Simulation summary

LiMgPdPb [F-43m] by MACE-MPA-0 (machine-learned potential) => vL (polycrystal) 3.372 km/s, aggregate shear-wave velocity VS 1.779 km/s, Debye temperature from elastic constants 224.5 K
TiPt2Al [Fm-3m] by GGA-PBEsol => density of states N(E) averaged over approximately EF ± 0.2 eV 0.843 states/eV per atom, avg. Fermi velocity vF 3.925 10⁵ m/s